DFT results

trigonal Zn2SeCl2 [P-3m1, No. 164] by rVV10 (remark: without LO-TO splitting) -> ω_max(Γ) 249 cm^-1
WMoRu [P4/nmm] by GGA-PBEsol (remark: without LO-TO splitting) -> ω_max(Γ) 264 cm^-1
rhombohedral PbLa2TiO6 [R-3, No. 148] by r²SCAN (remark: without LO-TO splitting) -> ω_max(Γ) 652 cm^-1
monoclinic Cu2HgSiSe2Te2 [C2, No. 5] by PET-MAD-S 1.6 (machine-learned potential) (remark: without LO-TO splitting) -> ω_max(Γ) 376 cm^-1